{"formula": "R3m InGaZnO4 with 25% of the Zn atoms replaced by Sn (3.1×10²¹ cm⁻³)", "case": "gallium and zinc occupying different crystal layers, neutral dopant superlattice, r2SCAN cell parameters of the undoped host, SOC excluded", "xc": "LAK on r²SCAN geometries", "remark": "not checked against measurements", "theoretical mean energy of the in-gap impurity band above the valence band maximum [eV]": 2.83, "theoretical E_min − E_VBM for the impurity band in the gap [eV]": 1.64, "theoretical high-energy edge of the impurity band in the forbidden gap, measured from the top of the valence band [eV]": 3.18, "fractional occupation of the impurity band in the band gap [%]": 100, "Sn contribution to the impurity band in the band gap [%]": 29, "projection of the in-gap impurity band onto the atoms adjacent to Sn [%]": 43}